Simulation summary

FeCoAs₄ (P2/m) / HSE12s / N(E) within ~0.4 eV of EF 0.100 states/eV per atom / spin polarization ratio near the Fermi energy 42.74 % / maximum local spin moment 1.173 μ_B